Simulation summary

We ran HSE06 on Ba<sub>2</sub>S<sub>6</sub>ScU in P2<sub>1</sub>/c and found that its calculated VBM–CBM gap is 2.36 eV.
When HfMn<sub>8</sub>Zr<sub>3</sub> in R3m is calculated with r2SCAN, the site-projected magnetic moment of Hf is -0.17 μ_B.
When BaZn13 in Fm-3c is calculated with r2SCAN, the interband imaginary permittivity ε″ at 3 eV is 19 and the interband imaginary permittivity ε″ at 5 eV is 4.0.
When B<sub>2</sub>BeNa<sub>2</sub>O<sub>5</sub> in C2/c is calculated with r2SCAN, the electron DOS mass m<sub>de</sub> is 0.56 mₑ, the effective density of states in the conduction band at room temperature is 1.1e+19 cm⁻³, the energy difference between the first and second conduction bands is 1.65 eV, the m<sub>h</sub>* is 8.3 mₑ, the valence-band density-of-states effective mass is 14 mₑ and the N<sub>V</sub> (300 K) is 1.3e+21 cm⁻³.
We ran r2SCAN on AlO<sub>4</sub>RbTi in Pna2<sub>1</sub> and found that its size of the Al NMR quadrupolar coupling C<sub>Q</sub> is 1.48 MHz, its highest-frequency Al NQR line is 0.410 MHz, its EFG V<sub>zz</sub> (Ti) is 0.96 ×10²¹ V/m², its Ti-site field-gradient asymmetry parameter is 0.78, its size of the Ti NMR quadrupolar coupling C<sub>Q</sub> is 5.74 MHz and its highest-frequency Ti NQR line is 1.15 MHz.
We ran r2SCAN+rVV10 on LaSb<sub>3</sub> in Pm-3m and found that its plasma energy is 7.23 eV, its root mean square (RMS) electron velocity on the Fermi surface is 9.98 ×10⁵ m/s and its resistivity–mean free path product (ρλ) is 10.0 ×10⁻¹⁶ Ω m².
When HgO<sub>6</sub>Se<sub>2</sub>Tl<sub>2</sub> in R-3m is calculated with r2SCAN shifted to the HSE06 gap, the n(E ⊥ c) at 589 nm is 2.20 and the c-axis refractive index at 589 nm is 2.12.
We ran r2SCAN+rVV10 on NaLiPb2Cl6 in R3 and found that its hull distance is 44 meV/atom, its E<sub>coh</sub> is 3.37 eV atom⁻¹, its mass per unit volume is 4.24 g/cc and its formation energy per atom including spin-orbit coupling is -1.626 eV atom⁻¹.
We ran r2SCAN+rVV10 shifted to the HSE06 gap on Rb3KNa2Br6 in C2/m and found that its long-wavelength index of refraction is 1.64, its ion-clamped dielectric constant is 2.67, its refractive index n (λ = 589 nm) is 1.66, its long-wavelength birefringence is 0.004, its birefringence Δn at 589 nm is 0.005 and its ν<sub>d</sub> is 37.
We ran r2SCAN on UNi2Ru in P4/mmm and found that its interband imaginary permittivity ε″ at 3 eV is 38 and its interband imaginary permittivity ε″ at 5 eV is 16.
We ran r2SCAN on Rb4KHg3F12 in Im-3m and found that its site-projected magnetic moment of Hg is 0.12 μ_B.
We ran r2SCAN + spin-orbit coupling on Br<sub>8</sub>Ga<sub>2</sub>KPa in P2/m and found that its valence-band spin splitting is 0.00 meV, its VB spin-splitting coefficient α is 0.00 eV Å, its spin splitting Δ<sub>CB</sub> is 0.00 meV and its conduction-band spin-splitting coefficient α is 0.00 eV Å.